Calculated properties

compound, system, functional, remark, isotropic hyperfine parameter a for ²⁷Al [MHz], axial part b of the aluminum-27 hyperfine interaction (A∥ = A_iso + 2b) [MHz]
corundum (Al2O3), "Fe_{i}, charge 0, spin 1, about S6 symmetry, nucleus: Al with 6 O at 1.84 to 1.98 Å, 3.68 Å from the atom with the most spin, mean of 6 alike", HSE06, the isotropic part lacks core polarization, 1.64, 0.45